First-principles data

With DFT (r2SCAN), we obtain for Ti2NiAl3 (space group Cmcm) a volume of 14.8 Å³/atom.
With r²SCAN+U, we obtain for LiFeF4 (space group P-421m) a volume of 11.0 Å³/atom.
Calculations on SbAsTeS (space group P2_1/m) with r²SCAN+rVV10 yield a volume of 27.7 Å³/atom.
Calculations on BaZnCrO4 (space group P6_3) with DFT (PBE) yield a volume of 16.4 Å³/atom.
Calculations on ScNiAl2 (space group Cmcm) with DFT (r2SCAN) yield a volume of 15.8 Å³/atom.
With r²SCAN+rVV10, we obtain for Mg2BC2N2(CN) (space group P3m1) a volume of 14.1 Å³/atom.
With r²SCAN+rVV10, we obtain for EuB2O3F2 (space group P31m) a volume of 9.7 Å³/atom.
With r²SCAN+U+rVV10, we obtain for TlMnCrI6 (space group P-31c) a volume of 35.2 Å³/atom.